{"compound": "Cu", "space_group": "Fm-3m", "system": "B on Cu's site", "method": "RPBE + defect scattering theory", "specific residual resistivity (dilute limit) [μΩ cm per at.%]": 2.75}